1. bare monoclinic HfO2(-111), ordered monolayer of the thiol C4H10S (R-SH → RS* + H*, R = butyl, H* on a surface anion), 4.58 molecules per nm², 2 per cell: rev-vdW-DF2 (remark: this kind of calculation missed its lab check; protons moved, so the layer isn't quite the equation's product) molecular layer thickness, taken as the vertical distance from the uncoated surface's top atom to the layer's top atom, H not counted 5.6 Å
2. bare (0001)-oriented ruthenium surface, ordered monolayer of the alcohol C18H38O (R-OH → RO* + ½ H2, R = octadecyl), molecules packed at 3.97 per nm², 1 to a cell: rev-vdW-DF2 (remark: this kind of calculation missed its lab check) molecular layer thickness, taken as the vertical distance from the uncoated surface's top atom to the layer's top atom, H not counted 17.8 Å
3. bare (100)-oriented copper surface, ordered monolayer of the alkyne C10H18 (R-C≡CH → RCC* + ½ H2, R = octyl), molecules packed at 5.26 per nm², 2 to a cell: rev-vdW-DF2 (remark: this kind of calculation missed its lab check) molecular layer thickness, taken as the vertical distance from the uncoated surface's top atom to the layer's top atom, H not counted 11.5 Å
4. bare rutile TiO2(110), ordered monolayer of the thiol C8H18S (R-SH → RS* + H*, R = octyl, H* on a surface anion), molecules packed at 2.61 per nm², 1 to a cell: rev-vdW-DF2 (remark: this kind of calculation missed its lab check; sensitive to the slab's thickness) molecular layer thickness, taken as the vertical distance from the uncoated surface's top atom to the layer's top atom, H not counted 5.5 Å
5. bare (0001)-oriented cobalt surface, ordered monolayer of the carboxylic acid C12H24O2 (R-COOH → RCOO* + ½ H2, R = undecyl), molecules packed at 4.76 per nm², 1 to a cell: rev-vdW-DF2 (remark: this kind of calculation missed its lab check) molecular layer thickness, taken as the vertical distance from the uncoated surface's top atom to the layer's top atom, H not counted 14.8 Å
6. bare monoclinic WO3(001), ordered monolayer of the carboxylic acid C13H10O2 (R-COOH → RCOO* + H*, R = biphenyl-4-yl, H* on a surface anion), 1.84 molecules per nm², 1 per cell: rev-vdW-DF2 (remark: this kind of calculation missed its lab check; protons moved, so the layer isn't quite the equation's product) molecular layer thickness, taken as the vertical distance from the uncoated surface's top atom to the layer's top atom, H not counted 4.9 Å
7. H:Si(100)-(2×1) with one Si–H bond per dimer atom, ordered monolayer of the alkyne C6H10 (Si-H* + R-C≡CH → Si-CH=CHR*, R = butyl), molecules packed at 3.38 per nm², 2 to a cell: rev-vdW-DF2 (remark: this kind of calculation missed its lab check) molecular layer thickness, taken as the vertical distance from the uncoated surface's top atom to the layer's top atom, H not counted 5.2 Å
8. bare TiN(100), ordered monolayer of the phosphonic acid C10H6F17O3P (R-PO(OH)2 → RPO3* + H2, R = 1H,1H,2H,2H-perfluorodecyl), 2.8 molecules per nm², 1 per cell: rev-vdW-DF2 (remark: this kind of calculation missed its lab check) molecular layer thickness, taken as the vertical distance from the uncoated surface's top atom to the layer's top atom, H not counted 13.3 Å
9. bare (111)-oriented gold surface, ordered monolayer of the thiol C4H10S (R-SH → RS* + ½ H2, R = butyl), molecules packed at 4.58 per nm², 1 to a cell: rev-vdW-DF2 (remark: this kind of calculation missed its lab check; without the metal adatoms that real thiolates bind; without the herringbone reconstruction) molecular layer thickness, taken as the vertical distance from the uncoated surface's top atom to the layer's top atom, H not counted 6.0 Å
10. bare (110)-oriented molybdenum surface, ordered monolayer of the phosphonic acid C12H11O3P (R-PO(OH)2 → RPO3H* + ½ H2, R = biphenyl-4-yl), molecules packed at 4.77 per nm², 2 to a cell: rev-vdW-DF2 (remark: this kind of calculation missed its lab check) molecular layer thickness, taken as the vertical distance from the uncoated surface's top atom to the layer's top atom, H not counted 11.6 Å
11. clean α-Al₂O₃(0001) surface, ordered monolayer of the amine C10H6F17N (R-NH2 → RNH2*, R = 1H,1H,2H,2H-perfluorodecyl), molecules packed at 3.41 per nm², 2 to a cell: rev-vdW-DF2 (remark: this kind of calculation missed its lab check) molecular layer thickness, taken as the vertical distance from the uncoated surface's top atom to the layer's top atom, H not counted 12.8 Å
12. bare (110)-oriented tungsten surface, ordered monolayer of the thiol C12H10S (R-SH → RS* + ½ H2, R = biphenyl-4-yl), molecules packed at 4.04 per nm², 2 to a cell: rev-vdW-DF2 (remark: this kind of calculation missed its lab check) molecular layer thickness, taken as the vertical distance from the uncoated surface's top atom to the layer's top atom, H not counted 9.4 Å